Relaxed structures from a DFT study of Ca on Ga's site at the perfect basal screw dislocation in GaN (P63mc)

They can include metastable forms and reference structures, such as a clean host or a free molecule. Learned potentials proposed many of the starting structures, and made any amorphous part.

The defect in the dipole's cell (CaGa287N288, net moment 1 μB), relaxed in r2SCAN:
576
Lattice="16.6421 -15.5336 1.5917 16.5744 15.5336 -1.592 0 0 12.7345" pbc="T T T"
N 23.27 7.454 -0.706
Ga 10.371 8.067 -0.608
N 12.213 7.442 -0.466
Ga 21.432 8.098 -0.531
N 21.436 10.049 -0.501
Ga 12.218 10.657 -0.467
N 21.44 4.864 -0.439
Ga 12.222 5.494 -0.415
N 17.74 7.456 -0.416
Ga 15.9 8.088 -0.399
N 15.902 10.039 -0.393
Ga 17.741 10.679 -0.395
N 15.907 4.865 -0.32
Ga 17.744 5.505 -0.339
N 17.737 12.63 -0.316
Ga 15.9 13.263 -0.283
N 12.204 2.263 -0.187
N 17.73 2.277 -0.159
Ga 15.897 2.916 -0.158
N 15.913 -0.318 0.137
Ga 17.737 0.332 0.116
N 21.488 -0.329 0.183
Ga 12.238 0.318 0.178
N 3.861 2.275 0.214
Ga 29.751 2.913 0.208
N 17.761 -2.907 0.329
Ga 15.925 -2.268 0.299
N 12.244 -2.915 0.386
Ga 21.472 -2.287 0.425
N 10.427 -0.321 0.375
Ga 23.329 0.268 0.449
N 26.039 2.235 0.375
Ga 10.412 -2.265 0.528
N 10.405 -5.492 0.647
Ga 7.609 2.903 0.567
N 7.612 4.852 0.62
Ga 26.054 5.489 0.615
Ga 23.309 -4.874 0.693
N 23.299 -2.932 0.703
Ga 6.701 -4.843 0.929
Ga 24.232 2.883 0.932
N 24.221 4.837 0.935
Ga 24.204 8.092 0.865
N 27.024 -5.521 0.974
N 6.69 -2.889 0.961
Ga 9.444 5.483 0.974
N 9.433 7.433 0.968
Ga 27.043 -2.293 1.112
N 20.504 7.456 1.072
Ga 13.138 8.081 1.134
N 13.143 10.029 1.131
Ga 20.505 10.681 1.108
N 28.874 -2.931 1.233
Ga 4.854 -2.269 1.175
N 9.392 2.249 1.244
N 13.148 4.858 1.201
Ga 20.507 5.504 1.156
N 14.978 7.451 1.193
Ga 18.664 8.092 1.168
N 18.666 10.043 1.186
Ga 14.979 10.671 1.202
N 27.096 -0.35 1.321
Ga 6.643 0.352 1.319
N 20.481 2.267 1.337
N 18.669 4.871 1.257
Ga 14.983 5.501 1.259
N 14.981 12.621 1.295
Ga 18.659 13.267 1.284
N 4.837 -0.318 1.396
N 14.969 2.271 1.45
Ga 13.136 2.911 1.395
Ga 18.657 2.919 1.407
N 32.543 -0.32 1.477
Ga 1.153 0.328 1.492
Ga 28.885 0.316 1.462
N 15.009 -13.264 1.735
N 18.692 -0.317 1.718
Ga 14.992 0.324 1.708
Ga 20.521 0.333 1.719
Ga 18.68 -12.612 1.759
N 13.169 -0.322 1.785
N 28.828 2.264 1.794
Ga 4.794 2.925 1.847
N 18.697 -10.663 1.918
Ga 15.016 -10.03 1.925
N 15.004 -2.909 1.905
Ga 18.693 -2.268 1.907
N 13.181 -10.673 1.987
Ga 20.534 -10.023 2.007
N 15.009 -8.081 1.995
Ga 18.695 -7.44 2.014
N 18.697 -5.49 2.003
Ga 15.008 -4.858 1.993
N 20.53 -2.904 2.021
Ga 13.168 -2.27 1.952
Ga 9.443 0.321 1.958
N 6.589 2.243 2.031
Ga 26.996 2.907 1.958
N 20.533 -8.077 2.106
Ga 13.169 -7.446 2.059
N 13.171 -5.498 2.071
Ga 20.538 -4.857 2.082
N 9.466 -8.091 2.223
N 9.462 -2.901 2.161
N 24.317 -0.341 2.155
N 26.997 4.854 2.17
Ga 6.662 5.487 2.203
Ga 24.238 -7.459 2.321
N 24.248 -5.508 2.303
Ga 9.472 -4.85 2.251
Ga 24.259 -2.283 2.299
N 7.635 -5.488 2.498
Ga 26.086 -4.875 2.547
Ga 7.639 -2.253 2.542
Ga 23.274 5.484 2.541
N 23.272 7.442 2.473
N 10.388 4.849 2.605
Ga 10.367 8.076 2.574
Ga 21.434 8.09 2.649
N 26.082 -2.928 2.655
N 23.202 2.226 2.69
N 21.432 4.874 2.749
N 12.209 7.446 2.718
N 21.438 10.044 2.681
Ga 12.211 10.663 2.715
N 3.922 -2.9 2.767
N 7.686 -0.31 2.758
Ga 10.377 2.906 2.835
Ga 12.22 5.497 2.769
Ga 17.742 5.507 2.843
N 17.739 7.458 2.766
Ga 15.899 8.09 2.785
N 15.902 10.04 2.792
Ga 17.74 10.679 2.788
Ga 29.787 -2.277 2.851
Ga 26.071 0.311 2.882
Ga 21.409 2.92 2.893
N 15.905 4.865 2.863
N 17.736 12.63 2.868
Ga 15.898 13.264 2.902
N 29.804 -0.328 3.036
Ga 3.902 0.34 3.038
N 12.203 2.263 2.996
N 17.725 2.274 3.021
Ga 15.893 2.915 3.025
N 2.078 -0.316 3.059
Ga 31.621 0.322 3.09
N 17.761 -13.26 3.33
Ga 15.931 -12.618 3.341
N 15.927 -0.317 3.311
Ga 17.757 0.328 3.282
N 21.445 -0.321 3.383
Ga 12.235 0.319 3.36
N 3.861 2.275 3.399
Ga 29.753 2.915 3.391
N 15.939 -10.669 3.503
Ga 17.775 -10.025 3.515
N 17.766 -2.904 3.506
Ga 15.928 -2.267 3.479
Ga 23.245 0.355 3.532
N 26.013 2.247 3.543
N 21.463 -10.659 3.6
Ga 12.255 -10.032 3.602
N 17.771 -8.077 3.598
Ga 15.932 -7.442 3.586
N 15.933 -5.493 3.586
Ga 17.772 -4.854 3.585
N 12.242 -2.917 3.568
Ga 21.462 -2.273 3.614
N 10.425 -0.321 3.558
N 12.241 -8.082 3.657
Ga 21.464 -7.444 3.712
N 21.469 -5.492 3.692
Ga 12.243 -4.863 3.667
Ga 10.411 -2.264 3.711
Ga 10.4 -7.446 3.801
N 10.404 -5.495 3.828
Ga 7.61 2.904 3.752
N 7.613 4.853 3.805
Ga 26.055 5.501 3.797
N 23.301 -8.094 3.89
Ga 23.308 -4.857 3.869
N 23.295 -2.903 3.868
Ga 24.203 8.095 4.043
Ga 6.7 -4.843 4.111
N 6.69 -2.889 4.144
Ga 24.221 2.916 4.146
N 24.223 4.862 4.121
N 27.016 -5.507 4.153
Ga 9.444 5.488 4.157
N 9.431 7.44 4.15
Ga 27.022 -2.274 4.285
Ga 20.499 5.515 4.341
N 20.501 7.464 4.255
Ga 13.135 8.085 4.317
N 13.137 10.034 4.312
Ga 20.505 10.682 4.289
N 28.855 -2.922 4.413
Ga 4.854 -2.268 4.358
N 9.392 2.249 4.429
N 13.146 4.86 4.384
N 18.662 4.875 4.44
Ga 14.981 5.503 4.442
N 14.975 7.453 4.376
Ga 18.661 8.096 4.351
N 18.665 10.046 4.369
Ga 14.975 10.674 4.385
N 27.041 -0.328 4.463
Ga 6.644 0.352 4.503
N 20.463 2.276 4.527
N 14.971 12.625 4.477
Ga 18.66 13.268 4.466
N 4.839 -0.318 4.579
Ga 28.85 0.319 4.628
N 14.965 2.271 4.631
Ga 13.133 2.913 4.577
Ga 18.641 2.924 4.592
N 32.539 -0.32 4.666
Ga 1.151 0.329 4.678
N 15.01 -13.263 4.92
Ga 18.681 -12.612 4.944
N 18.675 -0.317 4.901
Ga 14.991 0.323 4.882
Ga 20.493 0.343 4.915
N 13.168 -0.322 4.964
N 28.816 2.266 4.971
Ga 4.795 2.928 5.031
N 18.697 -10.663 5.102
Ga 15.018 -10.029 5.108
N 15.004 -2.91 5.084
Ga 13.168 -2.27 5.133
Ga 18.688 -2.268 5.092
Ga 9.444 0.321 5.142
Ga 26.989 2.917 5.129
N 13.183 -10.672 5.171
Ga 20.534 -10.023 5.19
N 15.009 -8.08 5.177
Ga 13.17 -7.444 5.241
Ga 18.695 -7.44 5.197
N 18.697 -5.49 5.186
Ga 15.008 -4.858 5.175
N 20.527 -2.901 5.203
N 6.59 2.243 5.215
N 20.533 -8.076 5.288
N 13.17 -5.496 5.254
Ga 20.537 -4.854 5.265
N 9.462 -2.9 5.344
N 24.289 -0.309 5.26
N 27 4.863 5.349
N 9.467 -8.081 5.407
Ga 9.473 -4.849 5.432
Ga 6.664 5.489 5.387
Ga 24.236 -7.451 5.503
N 24.242 -5.496 5.483
Ga 24.243 -2.253 5.466
N 7.636 -5.485 5.679
Ga 26.079 -4.861 5.728
Ga 7.64 -2.252 5.726
Ga 23.268 5.518 5.716
N 23.267 7.467 5.652
N 26.067 -2.91 5.832
N 10.388 4.851 5.787
Ga 10.365 8.082 5.756
Ga 21.429 8.103 5.831
N 3.922 -2.9 5.949
N 7.687 -0.31 5.941
N 23.195 2.269 5.856
N 21.429 4.891 5.931
N 12.206 7.45 5.901
N 17.737 7.461 5.95
N 21.436 10.053 5.865
Ga 12.209 10.666 5.899
Ga 29.775 -2.275 6.031
Ga 26.036 0.339 6.036
Ga 10.377 2.907 6.019
N 15.901 4.867 6.046
Ga 12.22 5.499 5.953
Ga 17.737 5.51 6.027
Ga 15.898 8.091 5.967
N 15.901 10.042 5.972
Ga 17.739 10.681 5.97
N 17.735 12.632 6.049
Ga 21.393 2.94 6.074
Ga 15.898 13.266 6.082
N 2.081 -0.316 6.242
N 29.771 -0.324 6.211
Ga 3.904 0.341 6.22
N 12.204 2.264 6.18
N 17.713 2.277 6.204
Ga 15.886 2.917 6.209
Ga 31.605 0.322 6.271
N 17.76 -13.259 6.515
Ga 15.929 -12.618 6.526
N 15.906 -0.319 6.489
Ga 12.238 0.319 6.543
Ga 17.73 0.33 6.457
N 21.434 -0.312 6.561
Ga 23.212 0.414 6.64
N 3.861 2.276 6.582
Ga 29.744 2.915 6.57
N 15.938 -10.669 6.688
Ga 17.774 -10.026 6.699
N 17.758 -2.909 6.685
Ga 15.923 -2.267 6.66
N 10.428 -0.321 6.741
N 26 2.267 6.71
N 21.464 -10.656 6.784
Ga 12.256 -10.028 6.783
N 12.243 -8.078 6.84
N 17.77 -8.078 6.78
Ga 15.931 -7.442 6.769
N 15.93 -5.494 6.769
Ga 17.769 -4.856 6.767
N 12.245 -2.914 6.752
Ga 21.455 -2.267 6.799
Ga 21.466 -7.446 6.893
N 21.472 -5.498 6.869
Ga 12.246 -4.859 6.851
Ga 10.413 -2.264 6.894
Ga 7.61 2.904 6.935
Ga 10.404 -7.436 6.982
N 10.405 -5.487 7.01
Ga 23.305 -4.847 7.049
N 23.294 -2.888 7.046
N 7.612 4.853 6.988
Ga 26.061 5.523 6.972
N 23.303 -8.091 7.073
Ga 24.204 8.099 7.228
N 27.01 -5.498 7.333
Ga 6.701 -4.842 7.294
N 6.69 -2.888 7.327
Ga 24.206 2.982 7.312
N 24.232 4.922 7.282
Ga 9.442 5.489 7.339
N 9.428 7.442 7.331
N 20.499 7.475 7.438
Ga 4.855 -2.268 7.541
Ga 27.01 -2.279 7.463
Ga 20.492 5.529 7.522
Ga 13.136 8.085 7.499
Ga 18.659 8.1 7.535
N 13.141 10.034 7.491
Ga 20.504 10.684 7.475
N 28.847 -2.916 7.597
N 27 -0.327 7.632
N 9.393 2.249 7.612
N 13.147 4.859 7.567
N 18.66 4.876 7.622
Ga 14.982 5.502 7.628
N 14.976 7.453 7.56
N 18.663 10.049 7.553
Ga 14.978 10.674 7.567
Ga 18.659 13.269 7.649
Ga 6.645 0.352 7.687
N 20.453 2.273 7.7
N 14.977 12.624 7.657
N 4.839 -0.318 7.762
N 32.539 -0.318 7.839
Ga 28.846 0.324 7.816
N 14.967 2.271 7.819
Ga 13.135 2.912 7.763
Ga 18.638 2.922 7.774
Ga 1.151 0.329 7.857
N 15.001 -13.264 8.102
Ga 18.681 -12.611 8.128
N 18.63 -0.32 8.061
Ga 14.993 0.322 8.069
Ga 20.46 0.327 8.1
N 13.169 -0.321 8.15
N 28.806 2.265 8.153
Ga 4.795 2.927 8.214
N 18.698 -10.661 8.286
Ga 15.016 -10.03 8.292
N 15.005 -2.909 8.27
Ga 13.169 -2.269 8.318
Ga 18.684 -2.267 8.268
N 24.397 -0.299 8.343
Ga 9.445 0.321 8.326
Ga 26.98 2.921 8.297
N 13.18 -10.672 8.354
Ga 20.535 -10.02 8.374
N 15.008 -8.08 8.361
Ga 13.17 -7.443 8.425
Ga 18.691 -7.444 8.381
N 13.17 -5.495 8.438
N 18.69 -5.499 8.369
Ga 15.009 -4.857 8.359
Ga 20.531 -4.871 8.44
N 20.51 -2.937 8.362
N 6.59 2.243 8.398
N 20.534 -8.072 8.472
N 9.463 -2.899 8.527
N 26.993 4.862 8.53
N 9.473 -8.064 8.589
Ga 9.473 -4.848 8.616
Ga 6.663 5.489 8.569
Ga 24.233 -7.443 8.688
N 24.238 -5.483 8.668
Ga 24.236 -2.265 8.656
N 23.269 7.467 8.84
N 7.636 -5.481 8.864
Ga 26.079 -4.861 8.916
Ga 7.64 -2.252 8.909
N 23.243 2.421 8.933
Ga 23.268 5.514 8.895
Ga 10.369 8.073 8.935
N 26.066 -2.904 9.021
N 10.388 4.851 8.97
Ga 21.43 8.1 9.019
N 21.435 10.052 9.049
N 3.922 -2.898 9.133
N 7.688 -0.31 9.126
N 21.422 4.912 9.11
Ga 12.221 5.496 9.136
N 12.21 7.446 9.084
N 17.74 7.459 9.135
Ga 12.216 10.664 9.08
Ga 29.783 -2.274 9.212
Ga 10.377 2.907 9.202
Ga 21.421 2.956 9.21
N 15.906 4.865 9.231
Ga 17.742 5.508 9.213
Ga 15.9 8.09 9.152
N 15.902 10.041 9.156
Ga 17.74 10.681 9.155
N 17.736 12.632 9.233
Ga 26.103 0.349 9.283
Ga 15.898 13.265 9.266
N 2.079 -0.315 9.423
N 29.79 -0.323 9.378
Ga 3.903 0.34 9.403
Ga 31.616 0.324 9.447
N 12.203 2.263 9.364
N 17.724 2.272 9.395
Ga 15.894 2.914 9.396
Ga 17.741 0.322 9.647
N 17.758 -13.259 9.697
Ga 15.927 -12.618 9.707
N 21.238 -0.4 9.698
N 15.913 -0.319 9.681
Ga 12.238 0.319 9.728
Ga 15.926 -2.268 9.846
N 3.861 2.275 9.765
Ga 29.742 2.915 9.756
N 15.937 -10.67 9.87
Ga 17.773 -10.027 9.883
N 12.245 -2.913 9.936
N 17.764 -2.906 9.873
N 10.428 -0.321 9.926
N 26.021 2.258 9.91
N 21.464 -10.657 9.967
Ga 12.254 -10.028 9.967
N 12.242 -8.079 10.024
N 17.769 -8.079 9.966
Ga 15.93 -7.442 9.953
N 15.931 -5.493 9.954
Ga 12.246 -4.858 10.036
Ga 17.77 -4.855 9.951
Ga 21.407 -2.277 9.964
Ga 21.467 -7.439 10.08
N 21.471 -5.485 10.059
Ga 10.413 -2.264 10.079
Ga 7.609 2.904 10.118
Ga 10.405 -7.432 10.167
N 10.406 -5.485 10.196
Ga 23.305 -4.827 10.239
N 23.291 -2.848 10.248
Ca 23.224 0.455 10.23
N 7.613 4.853 10.17
Ga 26.072 5.521 10.164
N 23.302 -8.091 10.254
Ga 24.251 3.009 10.43
Ga 24.203 8.094 10.415
N 27.021 -5.512 10.507
Ga 6.701 -4.843 10.479
N 6.69 -2.888 10.512
N 24.233 4.921 10.487
Ga 9.443 5.487 10.523
N 9.432 7.44 10.515
N 20.502 7.467 10.628
Ga 4.854 -2.268 10.725
Ga 27.032 -2.275 10.659
Ga 20.503 5.516 10.713
N 14.978 7.451 10.744
Ga 13.137 8.081 10.683
Ga 18.662 8.096 10.72
N 13.142 10.029 10.676
N 18.665 10.047 10.737
Ga 20.504 10.683 10.659
N 28.866 -2.923 10.776
N 27.081 -0.328 10.825
N 9.392 2.249 10.795
N 13.148 4.857 10.75
N 18.669 4.87 10.808
Ga 14.984 5.501 10.811
Ga 14.979 10.672 10.752
N 14.982 12.622 10.843
Ga 18.659 13.268 10.834
N 4.838 -0.318 10.946
Ga 6.644 0.352 10.87
N 20.495 2.264 10.876
Ga 13.136 2.911 10.946
N 32.539 -0.318 11.022
Ga 1.151 0.328 11.041
Ga 28.881 0.319 10.998
N 14.969 2.271 11.003
Ga 18.663 2.917 10.955
N 15.001 -13.263 11.284
Ga 18.68 -12.612 11.31
N 13.171 -0.321 11.336
N 18.634 -0.322 11.291
Ga 14.995 0.322 11.257
Ga 20.448 0.314 11.261
N 28.822 2.264 11.341
Ga 4.795 2.927 11.397
N 13.178 -10.672 11.536
N 18.697 -10.663 11.469
Ga 15.015 -10.03 11.475
N 15.008 -8.081 11.545
Ga 15.009 -4.858 11.544
N 15.006 -2.909 11.456
Ga 13.169 -2.269 11.502
Ga 18.681 -2.272 11.463
Ga 9.444 0.32 11.509
Ga 26.991 2.899 11.515
Ga 20.534 -10.021 11.556
Ga 13.169 -7.445 11.61
Ga 18.692 -7.442 11.564
N 13.17 -5.497 11.623
N 18.692 -5.494 11.554
Ga 20.532 -4.863 11.637
N 20.517 -2.918 11.582
N 6.589 2.243 11.581
N 20.533 -8.074 11.654
N 9.462 -2.9 11.712
N 26.995 4.849 11.717
N 9.473 -8.069 11.773
N 24.247 -5.493 11.845
Ga 9.473 -4.85 11.802
Ga 6.663 5.488 11.753
Ga 24.236 -7.45 11.866
Ga 24.308 -2.313 11.901
N 24.497 -0.439 11.913
N 7.635 -5.485 12.049
Ga 26.102 -4.892 12.099
Ga 7.64 -2.253 12.093
Ga 23.272 5.503 12.103
N 26.129 -2.963 12.211
N 23.229 2.186 12.189
N 10.389 4.849 12.154
N 3.922 -2.899 12.317
N 7.687 -0.31 12.309
Ga 29.787 -2.278 12.399
Ga 10.377 2.906 12.385
Ga 21.434 2.9 12.43
Ga 26.144 0.278 12.492
N 2.078 -0.316 12.607
N 29.8 -0.327 12.576
Ga 3.902 0.34 12.587
Ga 31.621 0.321 12.637
N 17.758 -13.259 12.88
Ga 15.927 -12.618 12.89
N 15.937 -10.669 13.053
Ga 17.774 -10.026 13.066
Ga 15.931 -7.443 13.137
N 15.931 -5.494 13.138
Ga 17.77 -4.856 13.137
N 21.463 -10.657 13.15
Ga 12.254 -10.034 13.154
N 12.241 -8.083 13.209
N 17.77 -8.078 13.15
N 21.467 -5.501 13.244
Ga 12.245 -4.861 13.22
Ga 21.463 -7.449 13.263
N 23.303 -8.092 13.437
Ga 10.402 -7.441 13.357
